First-principles data

Task: estimate the HSE06 result for CrVSe4 (P-6m2).
Answer: calculated bandgap energy 0.22 eV

Q: What does r2SCAN+U give for iron orthoniobate (I-4m2)?
A: The calculated bandgap energy is 1.93 eV.
Experiment gives FeNbO4 (phase not stated) a band gap of 2.05 eV (indirect, photoelectrolysis quantum efficiency).

Q: What does HSE06 give for FeZr₆N₄ (Cmcm)?
A: The calculated bandgap energy is 0.00 eV.

Task: estimate the r2SCAN result for Ti₄PdSi (P4/mcc).
Answer: calculated bandgap energy 0.00 eV

Task: estimate the r2SCAN+rVV10 result for GaSnBr₅ (Cc).
Answer: calculated bandgap energy 2.94 eV

Task: estimate the HSE06 result for Cd₄Al₆MoO₁₆ (I-43m).
Answer: calculated bandgap energy 4.75 eV

Q: What does HSE06 give for Sr₄RhBr₅ (C2/m)?
A: The calculated bandgap energy is 1.36 eV.

Q: What does HSE06 give for LaCoZr₂N₄ (Cmcm)?
A: The calculated bandgap energy is 0.00 eV.

Task: estimate the HSE06 result for C2H8NNaO6P2 (P-1).
Answer: calculated bandgap energy 7.23 eV

Task: estimate the HSE06 result for Pd₅Pt₂ (C2/m).
Answer: calculated bandgap energy 0.00 eV

Task: estimate the HSE06 result for CaIrO₄ (Pc).
Answer: calculated bandgap energy 1.02 eV

Q: What does r2SCAN give for Ca₂ScRh₄As₃ (P-4m2)?
A: The calculated bandgap energy is 0.00 eV.